Q: What does PET-OMat-S (machine-learned potential) give for FeCo3 (I4/mmm)?
A: The bulk modulus is 183 GPa.

Q: What does PET-MAD-S 1.6 (machine-learned potential) give for Mg2Pd3AuZn10 (Cm)?
A: The bulk modulus is 87 GPa.

Task: estimate the PET-OMAD-S (machine-learned potential) result for Mg₅Rh₄Pd (P4/mmm, no. 123).
Answer: bulk modulus 116 GPa

Q: What does HSE06 give for BaCaPtAl (R3m, no. 160)?
A: The bulk modulus is 22 GPa.